Computed values

With revPBE, we obtain for EuSi$_{2}$ (I4$_{1}$/amd) (remark: doubtful) a density of states within about 0.2 eV of the Fermi energy of 0.567 states/eV per atom and a spin polarisation in the vicinity of the Fermi level of 51.95 %.
Calculations on Bi$_{3}$As$_{5}$ (R3m) (external pressure of 2 GPa) with DFT (PBEsol) (remark: doubtful) yield a density of states within about 0.2 eV of the Fermi energy of 0.080 states/eV per atom.
Calculations on IrRh$_{2}$ (P$\bar{3}$m1) ((0001)-plane biaxial strain: -2.4%) with optB88-vdW yield a density of states within about 0.2 eV of the Fermi energy of 1.181 states/eV per atom.
With DFT (PBE), we obtain for Sr$_{2}$NbRuO$_{6}$ (I4/m) a density of states within about 0.2 eV of the Fermi energy of 0.327 states/eV per atom, a spin polarisation in the vicinity of the Fermi level of -81.63 % and a highest spin magnetic moment among all atomic sites of 0.648 μ_B.
Calculations on a 2D form of MoReSe$_{4}$ with LDA (VWN) yield a density of states within about 0.2 eV of the Fermi energy of 0.474 states/eV per atom.
Calculations on CrTiNbN$_{3}$ (P3m1) ((0001)-plane biaxial strain: -2%) with optB88-vdW yield a density of states within about 0.2 eV of the Fermi energy of 0.395 states/eV per atom, a spin polarisation in the vicinity of the Fermi level of -8.76 % and a highest spin magnetic moment among all atomic sites of 2.174 μ_B.
With DFT (LDA), we obtain for Hf$_{3}$Ru$_{3}$BiAsP (P$\bar{6}$) a density of states within about 0.2 eV of the Fermi energy of 0.454 states/eV per atom.
With r²SCAN+rVV10, we obtain for MnFePt$_{6}$ (P4/mmm) (uniaxial strain ∥ [110]: +1.5%) a density of states within about 0.2 eV of the Fermi energy of 0.635 states/eV per atom, a spin polarisation in the vicinity of the Fermi level of 6.43 % and a highest spin magnetic moment among all atomic sites of 4.090 μ_B.
With DFT (PBEsol), we obtain for NbMo$_{3}$ (P4/mmm) a density of states within about 0.2 eV of the Fermi energy of 0.495 states/eV per atom and a mean Fermi velocity ⟨v$_{F}$⟩ of 7.316 10⁵ m/s.
With PBEsol+D3+SOC, we obtain for SbSe$_{3}$ (P4/mmm) ([001]–[100] shear strain: +1.8%) a density of states within about 0.2 eV of the Fermi energy of 0.556 states/eV per atom.
With DFT (r2SCAN), we obtain for HfTaWN$_{3}$ (Imm2) a density of states within about 0.2 eV of the Fermi energy of 0.335 states/eV per atom.
Calculations on Ta$_{4}$WC$_{5}$ (I4/m) (uniaxial strain ∥ [001]: +4.5%) with DFT (PBE) yield a density of states within about 0.2 eV of the Fermi energy of 0.371 states/eV per atom and a uniaxial stress (tension positive) of 22.88 GPa.
With PBE+D3(BJ), we obtain for TaWS2Se2 (P-6m2) (+1.6% uniaxial strain along [11-20]) a density of states within about 0.2 eV of the Fermi energy of 0.436 states/eV per atom.
Calculations on a sheet of TiPtSTe3 (+0.75% biaxial strain in its plane) with r²SCAN+rVV10 (remark: doubtful) yield a density of states within about 0.2 eV of the Fermi energy of 0.178 states/eV per atom.
Calculations on Pt$_{3}$PdGe$_{2}$Si$_{2}$ (Pm) with DFT (PBEsol) yield a density of states within about 0.2 eV of the Fermi energy of 0.246 states/eV per atom.
Calculations on YB6 (Pm-3m) with r²SCAN+rVV10 yield a density of states within about 0.2 eV of the Fermi energy of 0.117 states/eV per atom, a Hill shear modulus of 86.97 GPa, a Young's modulus E in the Hill approximation of 224.9 GPa, a C11 of 483.5 GPa, a C12 of 30.03 GPa and a C44 of 39.80 GPa. Measurements on YB6 (Pm-3m) find a Young's modulus of 383 GPa.
With DFT (r2SCAN), we obtain for YIr2Si2 (I4/mmm) a density of states within about 0.2 eV of the Fermi energy of 0.308 states/eV per atom.
Calculations on IrCuAl (Pmmm) with DFT (PBE) yield a density of states within about 0.2 eV of the Fermi energy of 0.671 states/eV per atom.
Calculations on Ir2PtCuAl4 (Pm) (-2% uniaxial strain along [100]) with DFT (PBE) yield a density of states within about 0.2 eV of the Fermi energy of 0.463 states/eV per atom, an E$_{strain}$ of 3.279 meV/atom and a uniaxial stress (tension positive) of -3.788 GPa.
With DFT (PBEsol), we obtain for Ni2In-type Cu$_{2}$In (keeping the Ni$_{2}$In lattice) a density of states within about 0.2 eV of the Fermi energy of 0.185 states/eV per atom.
Calculations on SnNaTeSe (R3m) (external pressure of 8 GPa) with r²SCAN+rVV10 yield a density of states within about 0.2 eV of the Fermi energy of 0.329 states/eV per atom and a mean Fermi velocity ⟨v$_{F}$⟩ of 5.595 10⁵ m/s.
With DFT (PBEsol), we obtain for a sheet of VOCl (-1% biaxial strain in its plane) a density of states within about 0.2 eV of the Fermi energy of 0.841 states/eV per atom, a spin polarisation in the vicinity of the Fermi level of 100 %, a highest spin magnetic moment among all atomic sites of 1.848 μ_B, an E$_{strain}$ of 2.330 meV/atom and a mean normal membrane stress (tension positive) of -1.462 N/m.
Calculations on KHg (P$\bar{1}$) with DFT (r2SCAN) yield a density of states within about 0.2 eV of the Fermi energy of 0.454 states/eV per atom.
With DFT (r2SCAN), we obtain for Ni$_{2}$Cu$_{3}$ (C2/m) ((001)-plane biaxial strain: -1.5%) (remark: doubtful: the average over energy may be far from the value at the Fermi level itself, and can even change the other way) a density of states within about 0.2 eV of the Fermi energy of 0.722 states/eV per atom.